Calculated properties

Calculations on CsRbBi2S4 (C2) (+3.6% shear strain between [100] and [010]) with r²SCAN yield a strain energy Es of 1.017 meV atom⁻¹ and a shearing stress (τ) of 0.250 GPa.
With PET-OMAD-S+D3(BJ) (machine-learned potential), we obtain for Al₃PSb₂ (I4̄m2) (under biaxial strain of +1% in the (110) plane) a strain energy Es of 1.298 meV atom⁻¹ and a mean biaxial stress (tension positive) of 0.833 GPa.
Calculations on ZrAuAl (F4̄3m) (under biaxial strain of +1% in the (001) plane) with PET-OMat-S (machine-learned potential) yield a strain energy Es of 2.136 meV atom⁻¹ and a mean biaxial stress (tension positive) of 1.620 GPa.
With r²SCAN, we obtain for Zn2SSe (P3m1) (+1.5% uniaxial strain along [0001]) a strain energy Es of 1.711 meV atom⁻¹ and a uniaxial stress (tension positive) of 1.784 GPa.
Calculations on wurtzite BeO (under biaxial strain of -1.5% in the (112̄0) plane) with PET-MAD-S 1.6+D3(BJ) (machine-learned potential) yield a strain energy Es of 5.120 meV atom⁻¹ and a mean biaxial stress (tension positive) of -8.106 GPa.
With r²SCAN+D3(BJ), we obtain for Ga₄Se₃S (P6₃mc) (biaxially strained by +2.4% in the (0001) plane, cell otherwise fixed) a strain energy Es of 10.97 meV atom⁻¹ and a mean biaxial stress (tension positive) of 2.918 GPa.
With PET-OMat-S (machine-learned potential), we obtain for Ba₃Hf₂O₇ (I4/mmm) (under biaxial strain of -1.5% in the (100) plane) a strain energy Es of 6.289 meV atom⁻¹ and a mean biaxial stress (tension positive) of -4.337 GPa.
Calculations on SrCa₂F₆ (P3̄1m) (under biaxial strain of +1.6% in the (0001) plane) with r²SCAN yield a strain energy Es of 1.787 meV atom⁻¹ and a mean biaxial stress (tension positive) of 1.086 GPa.